DFT results

Al2PdHf (space group P4/mmm) | r2SCAN meta-GGA | real part of the dielectric function at 633 nm -3.2 | Im(ε) at 633 nm 18
CoLa7Cl12 (space group R-3) | r2SCAN with spin–orbit coupling | r2SCAN gap with SOC 0.26 eV
ZrCu2TlF8 (space group C2/m) | r2SCAN meta-GGA | magnetic moment on the copper atom 0.42 μB
InAgBa (space group C2/m) | r2SCAN meta-GGA | E_f -0.41 eV per atom
SrPtCuAs2 (space group P4/nmm) | r2SCAN meta-GGA | electronic density of states at the Fermi level N(EF) 0.25 per eV per atom
Ca6N2Se3 (space group R-3c) | HSE06 hybrid DFT | calculated bandgap energy 2.67 eV
GaSiTe3 (space group P-31m) | r2SCAN+rVV10 | E_f -0.19 eV per atom
C5NCl5 (space group Pc) | HSE06 hybrid DFT | calculated bandgap energy 4.34 eV
YLiCsCl5 (space group C2/c) | HSE06 hybrid DFT | calculated bandgap energy 6.20 eV
Bi4SnS7 (space group Cm) | r2SCAN+rVV10 | G 23.7 GPa | Young's modulus E 60.4 GPa | Poisson's coefficient ν 0.27 | calculated density 6.48 g/cc | modulus of hydrostatic compression 41.4 GPa | elastic anisotropy (universal index) 0.84
Ce2Ba3O6 (space group C2/m) | r2SCAN+U | nearest-neighbour bond length d(Ce–O) 2.23 Å | nearest-neighbour bond length d(Ba–O) 2.49 Å
C11H12O5S (space group P-1) | r2SCAN+rVV10 | mean Bader atomic volume of carbon 9.4 Å³ | mean Bader atomic volume of hydrogen 5.4 Å³ | mean Bader atomic volume of oxygen 18.1 Å³ | mean Bader atomic volume of sulfur 6.9 Å³
RuFe3Sc2 (space group P6_3/mmc) | r2SCAN meta-GGA | dip position in the reflection spectrum 460 nm | reflectivity at the bottom of the spectral dip 50 %
VSiO(PO4)2 (space group P4/ncc) | r2SCAN+U shifted to the HSE06 gap | real part of the refractive index at 589 nm with the electric field perpendicular to c 1.65 | refractive index for 589 nm light polarised parallel to the c-axis 1.78
RuCoSr3O6 (space group C2/c) | r2SCAN+U | conduction-band effective mass along b 4.6 m_0 | effective electron mass along a* 4.6 m_0
CsBe2VCl8 (space group R-3) | HSE06 hybrid DFT | calculated bandgap energy 2.74 eV
AlNi12As3 (space group P4/mmm) | r2SCAN meta-GGA | plasma frequency 2.64 eV | √⟨v_F²⟩ 2.25 ×10⁵ m/s | ρ0λ product 17.3 ×10⁻¹⁶ Ω m² | min. plasma freq. 1.96 eV | max. plasma freq. 2.93 eV | ρλ along the most favorable axis 14.0 ×10⁻¹⁶ Ω m²
NpCs2I5Br (space group I4mm) | HSE06 hybrid DFT | calculated direct band gap 2.25 eV
MnCaB2O5 (space group P2_1/c) | r2SCAN+U | single-crystal elastic constant C11 205 GPa | single-crystal elastic constant C12 70.8 GPa | single-crystal elastic constant C13 93.7 GPa | single-crystal elastic constant C22 153 GPa | single-crystal elastic constant C23 61.7 GPa | single-crystal elastic constant C33 169 GPa
BiPd5Cr (space group P4/mmm) | r2SCAN with spin–orbit coupling | magnetic anisotropy constant K -1.19 MJ/m³ | magnetocrystalline anisotropy energy -0.89 meV per magnetic atom
indium vanadate-V | r2SCAN meta-GGA (remark: elastically unstable) | calculated density 5.79 g/cc; vs experimental value: InVO4 (phase not stated): density = 4.61 g/cm³ (crystalline phase)
Cs2PaOBr5 (space group I4mm) | r2SCAN+rVV10 | energy above the hull (EAH) 27 meV/atom | atomization energy per atom 4.25 eV per atom | calculated density 4.72 g/cc | formation energy with SOC -2.181 eV per atom
Al2ZrMg (space group P4/mmm) | r2SCAN meta-GGA | electric field gradient (EFG) Vzz at magnesium nuclei 1.38 ×10²¹ V/m² | EFG asymmetry (Mg) 0.00 | magnitude of CQ(Mg) 6.66 MHz | highest ν_NQR(Mg) 2.00 MHz | electric field gradient (EFG) Vzz at zirconium nuclei -0.62 ×10²¹ V/m² | EFG asymmetry (Zr) 0.00
Au5TiMg4 (space group Pmmm) | r2SCAN meta-GGA | mean Bader effective charge QB of Mg 1.62 e | mean Bader effective charge QB of Ti 1.44 e | mean Bader effective charge QB of Au -1.58 e